CuAgSc2S4 (space group I-4), 1/1 superlattice
functional: HSE06
formation energy per atom: -1.30 eV atom⁻¹

ordered Si0.5Ge0.5O2 (space group I-4), 3/3 superlattice
functional: PET-MAD-S 1.6 (machine-learned potential)
volume: 15.3 Å³/atom

FeCo4ZnGa2 (space group P4/mmm)
functional: LDA
magnetization M: 0.58 μB/atom

Zr6Al2BC (space group R-3m), 2/2 superlattice
functional: PBEsol
remark: doubtful: the average over energy may be far from the value at the Fermi level itself, and can even change the other way
average DOS within approximately ±0.4 eV of the Fermi level: 0.494 states/eV per atom